At the r2SCAN level, NiPd3Au3Al (C2/c) (remark: doubtful) shows a DOS within ~0.4 eV of E_F of 0.482 states/eV per atom.

According to SCAN+rVV10, Co₃Pt₅ (P4/mmm, tetragonal) has a DOS within ~0.2 eV of E_F of 0.670 states/eV per atom, a spin polarization near the Fermi level of -48.93 % and a maximum atom-resolved spin moment of 2.215 μ_B.